With GGA-PBE, we obtain for Ba<sub>3</sub>Fe<sub>8</sub>Ge<sub>2</sub>As<sub>6</sub> (Amm2, no. 38) a ρ of 5.93 g cm⁻³, an energy relative to competing phases of 105 meV per atom, an E<sub>coh</sub> of 4.07 eV atom⁻¹ and a density of states at the Fermi energy of 0.61 per eV per atom.
Calculations on Zn<sub>2</sub>TaN<sub>3</sub> (Cmc2<sub>1</sub>, no. 36) with r²SCAN yield a ρ of 7.78 g cm⁻³, an energy relative to competing phases of -107 meV per atom and an E<sub>coh</sub> of 4.90 eV atom⁻¹.
With r²SCAN, we obtain for Li<sub>2</sub>BeGe (P6<sub>3</sub>/mmc, no. 194) a ρ of 2.79 g cm⁻³, an energy relative to competing phases of -20 meV per atom, an E<sub>coh</sub> of 3.01 eV atom⁻¹ and a density of states at the Fermi energy of 0.08 per eV per atom.
With r²SCAN+rVV10, we obtain for Cs<sub>2</sub>Al<sub>2</sub>Sb<sub>2</sub>O<sub>7</sub> (P-3m1, no. 164) a ρ of 4.52 g cm⁻³, an energy relative to competing phases of -32 meV per atom and an E<sub>coh</sub> of 5.02 eV atom⁻¹.
Calculations on Na<sub>2</sub>CdS<sub>2</sub> (P3<sub>2</sub>21, no. 154) with r²SCAN+rVV10 yield a ρ of 3.26 g cm⁻³, an energy relative to competing phases of 69 meV per atom and an E<sub>coh</sub> of 2.99 eV atom⁻¹.
Calculations on KVO<sub>2</sub> (I-42d, no. 122) with GGA-PBE yield a ρ of 3.15 g cm⁻³, an energy relative to competing phases of 168 meV per atom, an E<sub>coh</sub> of 5.07 eV atom⁻¹ and a density of states at the Fermi energy of 0.23 per eV per atom.
Calculations on MnWCl<sub>5</sub> (P-6, no. 174) with r²SCAN+U yield a ρ of 3.26 g cm⁻³ and an energy relative to competing phases of 68 meV per atom.
Calculations on Tl<sub>2</sub>Ba<sub>2</sub>Se<sub>3</sub> (R-3m, no. 166) with r²SCAN+rVV10 yield a ρ of 6.41 g cm⁻³, an energy relative to competing phases of 2 meV per atom and an E<sub>coh</sub> of 4.01 eV atom⁻¹.